{"compound": "ordered Ga0.5Al0.5Se", "space_group": "Pnma", "method": "LDA", "remark": "doubtful", "directionally averaged hole effective mass (harmonic mean) [m0]": 0.800}
{"compound": "Mn3SnAs", "space_group": "P-4m2", "method": "r2SCAN", "remark": "doubtful: the cell is unstable against strain in DFT", "G_Hill [GPa]": 6.49, "Hill Young's modulus E_H [GPa]": 18.77, "elastic stiffness coefficient c11 [GPa]": 87.63, "elastic stiffness coefficient c12 [GPa]": 50.51, "elastic stiffness coefficient c13 [GPa]": 44.27, "elastic stiffness coefficient c33 [GPa]": 68.56}
{"compound": "Rb2KTlI4", "space_group": "P2/m", "system": "+1.2% axial strain in the [100] direction", "method": "r2SCAN", "remark": "without LO-TO splitting", "ω_max(Γ) [cm⁻¹]": 108}
{"compound": "TiTaGaC", "space_group": "P-3m1", "method": "r²SCAN+SOC", "V/N [Å³/atom]": 14}
{"compound": "Cs3Li2Br5", "space_group": "Imm2", "method": "r2SCAN", "lowest zone-centre optic mode frequency (negative when imaginary) [cm⁻¹]": 28.91, "average high-frequency dielectric constant": 2.797, "directionally averaged long-wavelength refractive index": 1.673}
{"compound": "ZrTa2N", "space_group": "P4/nmm", "method": "PBEsol", "V/N [Å³/atom]": 15}
{"compound": "half-Heusler ScAuSn", "space_group": "F-43m", "system": "at 4 GPa", "method": "HSE06", "computed lowest direct bandgap [eV]": 1.837}
{"compound": "Y4CuAg3Sn2", "space_group": "Cm", "method": "GAM", "remark": "doubtful: it relaxed to a cell whose proportions differ from the given one's by over 8%", "ΔH_f [eV/atom]": -0.3}
{"compound": "MgCuPdAu", "space_group": "Pmmm", "system": "on the lattice of MgPtPdAu", "method": "HSE06", "computed E_g [eV]": 0.0}
{"compound": "MgTiAu2Si2", "space_group": "P-6m2", "system": "fixed MgScAu2Si2 cell", "method": "LDA", "average DOS within approximately ±0.2 eV of the Fermi level [states/eV per atom]": 0.499, "near-E_F spin polarization [%]": 8.08, "max. atomic spin moment m_s [μ_B]": 0.105}
{"compound": "NbV2MoB4", "space_group": "Amm2", "method": "PBEsol", "V/N [Å³/atom]": 10}
{"compound": "RbCdP", "space_group": "P63/mmc", "method": "PET-OMAD-S (machine-learned potential)", "V/N [Å³/atom]": 29}